Ti4AgInN2 [P-6m2]
functional: LDA
average DOS within approximately ±0.2 eV of the Fermi level: 0.570 states/eV per atom

Ti4TaV3Mn2 [Amm2], +3% uniaxial strain along [100], other dimensions held
functional: HSE06
average DOS within approximately ±0.2 eV of the Fermi level: 0.658 states/eV per atom
strain energy: 10.03 meV atom⁻¹
applied uniaxial stress (σ > 0 for tension): 6.569 GPa

Ca2Pd2In [Immm]
functional: SCAN+rVV10
average DOS within approximately ±0.2 eV of the Fermi level: 0.530 states/eV per atom

NaAgAlF6 [C2]
functional: PBEsol
remark: doubtful: two programs disagree under PBEsol
average DOS within approximately ±0.2 eV of the Fermi level: 0.742 states/eV per atom

AuZn [P213]
functional: vdW-DF-cx
remark: doubtful: the k-mesh, or the interpolation on it, may be too coarse
average DOS within approximately ±0.2 eV of the Fermi level: 0.228 states/eV per atom

In4NP3 [R3m], (0001) in-plane biaxial strain of +3%, no out-of-plane cell relaxation
functional: BEEF-vdW
remark: doubtful: the average over energy may be far from the value at the Fermi level itself, and can even change the other way
average DOS within approximately ±0.2 eV of the Fermi level: 0.060 states/eV per atom

PdPt2Sb2 [R-3m], +2% strain along [1-100], no Poisson relaxation
functional: optB86b-vdW
average DOS within approximately ±0.2 eV of the Fermi level: 0.379 states/eV per atom

Mo2TaVC2 [Cm], lattice parameters set to Ti2TaVC2 values
functional: AM05
average DOS within approximately ±0.2 eV of the Fermi level: 0.638 states/eV per atom

HfNbCu [P4/nmm]
functional: mBEEF
average DOS within approximately ±0.2 eV of the Fermi level: 0.789 states/eV per atom

BaMn2NAs [I4mm]
functional: LDA
average DOS within approximately ±0.2 eV of the Fermi level: 0.624 states/eV per atom
spin polarization near E_F: -23.71 %
maximum spin magnetic moment on a single atom: 1.207 μ_B

TaNb [Cmme]
functional: MS-PBEl
average DOS within approximately ±0.2 eV of the Fermi level: 1.440 states/eV per atom
⟨v_F⟩: 4.483 10⁵ m/s

ScTiAg [P4/nmm]
functional: BEEF-vdW
average DOS within approximately ±0.2 eV of the Fermi level: 1.065 states/eV per atom

HfNb2 [P-6m2]
functional: HSE06
average DOS within approximately ±0.2 eV of the Fermi level: 0.867 states/eV per atom
⟨v_F⟩: 4.166 10⁵ m/s
G_H: 29.68 GPa
polycrystalline Young's modulus (Hill): 83.57 GPa
elastic modulus C11: 227.4 GPa
elastic modulus C12: 132.9 GPa

SrGaSi [Pmmm]
functional: rVV10
average DOS within approximately ±0.2 eV of the Fermi level: 0.389 states/eV per atom

SrAu2As2 [I4/mmm], on the lattice of SrPd2As2
functional: OFR2
average DOS within approximately ±0.2 eV of the Fermi level: 0.371 states/eV per atom

Al5Sn [Cmmm], lattice parameters set to Al5Ge values
functional: WC
average DOS within approximately ±0.2 eV of the Fermi level: 0.392 states/eV per atom

CaAu4ZnIn [I-4m2]
functional: HISS
average DOS within approximately ±0.2 eV of the Fermi level: 0.315 states/eV per atom

Nb6PtAg [Pm-3]
functional: HSE12s+SOC
average DOS within approximately ±0.2 eV of the Fermi level: 0.895 states/eV per atom

MoAl3Cu2 [P4/mmm]
functional: LAK
remark: doubtful
average DOS within approximately ±0.2 eV of the Fermi level: 0.532 states/eV per atom

Ir2PdSi2 [P4/mbm], on the lattice of Co2PdSi2
functional: r2SCAN
average DOS within approximately ±0.2 eV of the Fermi level: 0.262 states/eV per atom

AuZn2Al6 [P-62m], lattice parameters set to NiZn2Al6 values
functional: PBEsol
average DOS within approximately ±0.2 eV of the Fermi level: 0.266 states/eV per atom

molybdenum monoarsenide (MoAs) [P-6m2], -3% strain along [0001], no Poisson relaxation
functional: rMS-RPBEl
average DOS within approximately ±0.2 eV of the Fermi level: 0.442 states/eV per atom
⟨v_F⟩: 5.531 10⁵ m/s
direction-averaged Drude plasma frequency: 5.067 eV
in-plane Drude plasma frequency: 4.860 eV
free-carrier plasma energy in the c direction: 5.458 eV
mean ρ_0 × λ over crystal directions: 12.13 10⁻¹⁶ Ω m²

PbSiP2 [I-42d], on the lattice of CdSiP2
functional: HSE06
average DOS within approximately ±0.2 eV of the Fermi level: 0.190 states/eV per atom

Sr2Cu2TiSe5 [C2/m]
functional: r2SCAN
average DOS within approximately ±0.2 eV of the Fermi level: 0.200 states/eV per atom

RhCu8 [I4/mmm]
functional: BEEF-vdW
average DOS within approximately ±0.2 eV of the Fermi level: 0.432 states/eV per atom

Mo2PtNi [Pmmm]
functional: r2SCAN
average DOS within approximately ±0.2 eV of the Fermi level: 0.819 states/eV per atom
⟨v_F⟩: 3.648 10⁵ m/s
direction-averaged Drude plasma frequency: 5.592 eV
mean ρ_0 × λ over crystal directions: 8.596 10⁻¹⁶ Ω m²

Nb2Ni [I4/mcm]
functional: HSE06
average DOS within approximately ±0.2 eV of the Fermi level: 0.868 states/eV per atom
G_H: 59.89 GPa
polycrystalline Young's modulus (Hill): 164.0 GPa
elastic modulus C11: 294.5 GPa
elastic modulus C12: 196.8 GPa
elastic modulus C13: 138.1 GPa

D022 VNi3 [I4/mmm]
functional: LDA
average DOS within approximately ±0.2 eV of the Fermi level: 0.649 states/eV per atom
⟨v_F⟩: 2.805 10⁵ m/s

ZnGePAs [R3m]
functional: OFR2
average DOS within approximately ±0.2 eV of the Fermi level: 0.063 states/eV per atom

BaCu2Al [R-3m]
functional: HSEsol
average DOS within approximately ±0.2 eV of the Fermi level: 0.436 states/eV per atom
⟨v_F⟩: 6.688 10⁵ m/s

HfFe5 [F-43m], +2.4% axial strain in the [110] direction
functional: PBEsol
average DOS within approximately ±0.2 eV of the Fermi level: 0.843 states/eV per atom
spin polarization near E_F: -21.36 %
maximum spin magnetic moment on a single atom: 2.840 μ_B
strain energy: 4.956 meV atom⁻¹
applied uniaxial stress (σ > 0 for tension): 5.413 GPa

BaIrRhO6 [P312], -0.5% axial strain in the [0001] direction
functional: r2SCAN
average DOS within approximately ±0.2 eV of the Fermi level: 0.463 states/eV per atom
strain energy: 0.096 meV atom⁻¹
applied uniaxial stress (σ > 0 for tension): -0.382 GPa